Simulation summary

Crystal  System  Functional  Remark  Result
freestanding (001)-oriented HfO2 thin film 8 cation layers thick, cut from the ferroelectric orthorhombic Pca2_1 phase  polarization along c, 1 OH⁻ adsorbed on the positive surface and 1 H⁺ on the negative surface per 26 Å² cell  r2SCAN+rVV10  not checked against measurements; sensitive to the arrangement of H; the k-mesh can miss a band edge  IP of the P+ surface 6.68 eV; IP on the negative side of the polarization 6.39 eV; EA of the positively polarized surface 2.70 eV; electron affinity χ of the negatively poled surface 2.41 eV; calculated band gap (counting any surface states) 3.98 eV
freestanding (110)-oriented Hf0.5Zr0.5O2 thin film 8 cation layers thick, cut from the ferroelectric orthorhombic Pca2_1 phase  spontaneous polarization along c, Hf/Zr/Hf/Zr plane sequence, bare slab  one-shot HSE06 on r2SCAN+rVV10 orbitals and geometries  this method missed its lab check; the k-mesh can miss a band edge  IP (bulk VBM, average of both sides) 6.91 eV